compound; symmetry; case; functional; remark; classical capture barrier from the configuration-coordinate curves (hole capture at charge -1) [eV]; Marcus capture barrier (hole capture at charge -1) [eV]
monoclinic HfO2; P21/c; Ni on Hf's site, net spin 2 μB at charge 0 and 1 μB at charge -1; HSE06; "the spin is unsure; the host also self-traps holes; from an extrapolated curve; such barriers missed their lab check, and real ones can be far lower"; 0.01; 0.01